Calculated properties

Formula & Symmetry & Method & Result \\
\hline
Pt2Cu & Pnma & r²SCAN & V$_{zz}$ at the Cu nucleus -1.53 ×10²¹ V/m²; asymmetry parameter of the electric field gradient at Cu 0.55; modulus of the copper nuclear quadrupole coupling e²Qq/h 8.16 MHz; position of the highest-frequency peak in the copper NQR spectrum 4.28 MHz \\
BaFe$_2$H$_6$ & #191 & r²SCAN & V$_{zz}$ at the H nucleus -0.50 ×10²¹ V/m²; asymmetry parameter of the electric field gradient at H 0.48; modulus of the hydrogen nuclear quadrupole coupling e²Qq/h 0.035 MHz; position of the highest-frequency peak in the hydrogen NQR spectrum 0.030 MHz \\
Li2RhH4 & I4/mmm & r²SCAN & V$_{zz}$ at the Li nucleus 0.03 ×10²¹ V/m²; V$_{zz}$ at the Rh nucleus -5.47 ×10²¹ V/m²; asymmetry parameter of the electric field gradient at Rh 0.00 \\
Cs$_3$FeBr$_5$ & #140 & r2SCAN+U+rVV10 & V$_{zz}$ at the Fe nucleus 19.2 ×10²¹ V/m²; asymmetry parameter of the electric field gradient at Fe 0.00 \\